Computed values

Compound	Case	Theory	Remark	Result
wurtzite gallium nitride	Ge(Ga)-H(i) associate, total magnetic moment 1 μB for q = +1 and 0 μB for q = 0, metastable configuration at q = +1	DD-r2SCAN	one charge is never the lowest (negative U); the pair isn't bound at some charges; such values missed their lab check	emission width at 0 K (electron capture at charge +1) 0.55 eV
alpha-quartz silica	Ir(Si), overall spin moment 2 μB when the defect charge is -3, 1 μB when it is -4	HSE06	the spin is unsure; an unsure charge correction; such values missed their lab check	emission width at 0 K (hole capture at charge -4) 0.58 eV
c-silicon	C(i)-H(i) associate, overall spin moment 1 μB when the defect charge is 0, 0 μB when it is -1	DD-r2SCAN	such values missed their lab check	emission width at 0 K (hole capture at charge -1) 0.15 eV
monoclinic hafnium oxide	Ir(Hf), total magnetic moment 3 μB for q = +2 and 2 μB for q = +1, metastable configuration at q = +1	HSE06	the spin is unsure; such values missed their lab check	emission width at 0 K (electron capture at charge +2) 0.47 eV